DFT results

## Ti-substituted SnO2 (P42/mnm, Sn-site dopant fraction x = 6.25%, N_Ti = 1.7×10²¹ cm⁻³), periodic dopants in charge state q = 0, undoped lattice parameters from r2SCAN, w/o SOC
LAK on r2SCAN geometries results
remark: not checked against measurements
mean energy of the third-lowest Ti d level in the conduction band (above the valence band edge): 5.47 eV
bottom of the third-lowest Ti d level in the conduction band (above the valence band edge): 4.95 eV
top of the third-lowest Ti d level in the conduction band (above the valence band edge): 6.22 eV
filling of the third-lowest Ti d level in the conduction band: 0.0 %
share on Ti of the third-lowest Ti d level in the conduction band: 44 %